Formula	System	Method	Remark	Initial-state chemical shift of the Ga 1s binding energy from its mean in the defect-free film [eV]	Initial-state contribution to the Ga 1s binding energy shift, referenced to the same atom with no defect present [eV]
amorphous InGaZnO4 of low density (5.24 g/cm³)	Ga atom (bonded to 4 O; 3.80 Å from the defect) at an O vacancy holding one H (charge +1; as H on metal; the missing O was bonded to 1 In, 1 Ga and 1 Zn; nearest metals In at 2.1 Å, Zn at 2.4 Å, Ga at 3.3 Å, In at 3.5 Å and Zn at 3.7 Å)	r2SCAN	not checked against measurements; a learned potential made the glass; includes a lasting rearrangement of the glass; without the cell's charged background, about 0.2 eV higher per unit of positive charge; with the core hole its sign may differ	0.15	0.06